Formula  Symmetry  System  expt.  Method  Result
As1 Be1 Ge1 P1  Cc, No. 9  -  -  HSE06, with r²SCAN's spin-orbit correction  calculated absorber band gap in the cell 1.33 eV
Ta3GaSi  Cmmm  -  -  the RPA on formation and cohesion (on r²SCAN's orbitals)  RPA cohesive energy 6.76 eV/atom; energy of formation from the elements within the RPA -0.48 eV/atom
Al4 Fe1 Mn3  I4/mmm, No. 139  double counting: fixed, bands: pbesol, kelvin: 600  -  PBEsol+DMFT at 600 K with a fixed double counting, paramagnetic  paramagnetic DMFT band gap 0.0 eV; long-time local moment from DMFT 2.65 μ_B; maximum instantaneous local moment along a single axis (DMFT) 3.01 μ_B
rock-salt MgO  -  -  formation enthalpy -601.6 kJ/mol (298 K, microcrystal)  DFT-r2SCAN  formation energy per atom -2.97 eV/atom